formula	symmetry	system	method	remark	result
HfZrO4	Pc	Au on Hf's site, net spin 1 μB at charge -2 and 0 μB at charge -3	HISS	it has rearranged away from the named sites; this method missed its lab check	(−2/−3) CTL above the VBM 4.05 eV; (−2/−3) CTL below the CBM 2.44 eV
MgZn7Se8	F-43m	P on Se's site, an ordered alloy, on the 16e site with 3 Zn + 1 Mg neighbours at a mean 2.47 Å	DD-RSH-CAM	a lower state may be missing; this method missed its lab check	(+1/0) CTL above the VBM 0.51 eV; (+1/0) CTL below the CBM 2.69 eV; (0/−1) CTL above the VBM 1.02 eV; (0/−1) CTL below the CBM 2.18 eV
Ge	-	B–S defect pair (B(Ge)–S(Ge)), in its lowest form at each charge	DFT-HSE06	-	(+1/0) CTL above the VBM 0.41 eV; pressure coefficient of the energy separation from the VBM up to the (+1/0) level -32 meV/GPa; pressure dependence of the (+1/0) level depth below E_C, d(E_C − E_T)/dP 83 meV/GPa
AlAs	-	Mn-on-Al substitution, in its lowest form at each charge	DFT-r2SCAN	not checked against measurements	(+1/0) CTL above the VBM 0.03 eV; pressure coefficient of the energy separation from the VBM up to the (+1/0) level 5 meV/GPa; pressure dependence of the (+1/0) level depth below E_C, d(E_C − E_T)/dP -25 meV/GPa
alpha-quartz GeO2	P3121	F on O's site next to Y on Ge's site, in its lowest form at each charge	DD-r2SCAN	not checked against measurements	(+1/0) CTL above the VBM 2.65 eV; pressure coefficient of the energy separation from the VBM up to the (+1/0) level 46 meV/GPa; pressure dependence of the (+1/0) level depth below E_C, d(E_C − E_T)/dP 1 meV/GPa
cubic Y2O3	Ia-3	Sb on Y's site, on the Y site with 6 O neighbours at a mean 2.28 Å, net spin 1 μB at charge +1 and 0 μB at charge 0	DFT-HSE06	one charge is never the lowest (negative U)	(+1/0) CTL above the VBM 2.63 eV; (+1/0) CTL below the CBM 3.03 eV
antimonselite (Sb2Se3)	-	interstitial Cu atom	r2SCAN+rVV10 with HSE06 band edges	a lower state may be missing; less sure for a partly filled d or f shell	(+1/−1) CTL above the VBM 1.14 eV; (+1/−1) CTL below the CBM 0.27 eV
CdTe	-	Pb-on-Cd substitution, net spin 1 μB at charge +1 and 0 μB at charge 0	DFT-r2SCAN	this method missed its lab check	(+1/0) CTL above the VBM 0.26 eV; (+1/0) CTL below the CBM 0.92 eV
cubic CeO2	-	interstitial Pt atom	r2SCAN with HSE06 band edges	a lower state may be missing; spin-orbit coupling matters here, and is left out; less sure for a partly filled d or f shell; r2SCAN misplaces the host's 4f levels; an unsure finite-size correction; the host's gap may be too narrow	(+6/+4) CTL above the VBM 0.43 eV; (+6/+4) CTL below the CBM 3.20 eV; (+4/+2) CTL above the VBM 1.67 eV; (+4/+2) CTL below the CBM 1.96 eV
ferroelectric orthorhombic HfO2	-	interstitial Fe atom	r2SCAN with HSE06 band edges	a lower state may be missing; less sure for a partly filled d or f shell; a charge may not be stable; the host's gap may be too narrow	(+1/0) CTL above the VBM 4.28 eV; (+1/0) CTL below the CBM 1.80 eV; (0/−1) CTL above the VBM 4.43 eV; (0/−1) CTL below the CBM 1.65 eV
3R-MoS2	-	interstitial P atom	DFT-HSE06	a lower state may be missing; this method missed its lab check	(0/−1) CTL above the VBM 0.08 eV
monoclinic Al7BN8	#8	Bi-on-Al substitution, an ordered alloy, on the 4b site with 4 N neighbours at a mean 1.88 Å	DD-RSH-CAM	spin-orbit coupling matters here, and is left out; a charge may not be stable	(0/−1) CTL above the VBM 4.95 eV; (0/−1) CTL below the CBM 0.95 eV